Calculated properties

Crystal; Space group; Functional; Remark; net magnetic moment μ [μB/atom]; measured
tetragonal Ag5Cs10F16; #87; DFT-r2SCAN; the magnetic order is undecided; 0.0; -
IrSeBr; F-43m; r²SCAN+D4; -; 0.0; -
TiPN3; C2/c; DFT-r2SCAN; -; 0.0; -
YbSi2; P6/mmm; DFT-r2SCAN; -; 0.0; -
tetragonal VRh2Ge; #139; DFT-PBE; -; 0.3; -
tetragonal PbBa2O4; #139; HSE06+D3; -; 0.0; -
monoclinic Fe2O3; #15; HSE06+D3; -; 0.0; Fe2O3 (γ (maghemite)): saturation moment per atom 0.478 μB
cubic Ni2ScLu; #225; DFT-r2SCAN; -; 0.0; -
hexagonal Pt4NiLa; #191; DFT-r2SCAN; the magnetic order is undecided; 0.1; -
monoclinic AlFe4Mn2S8; #5; DFT-r2SCAN; the magnetic order is undecided; 0.0; -
ZnMnO(PO4); C2/c; r²SCAN+U; -; 0.0; -
trigonal PtIBr; #156; r²SCAN+D4; -; 0.0; -
monoclinic Lu2Pm4O9; #8; DFT-r2SCAN; 4f moments left out; 0.0; -
monoclinic VKO3; #4; r²SCAN+rVV10; -; 0.0; -
FeBr2F; C2/c; r²SCAN+U+rVV10; -; 0.0; -
orthorhombic Ga6Te7I4; #44; DFT-r2SCAN; -; 0.0; -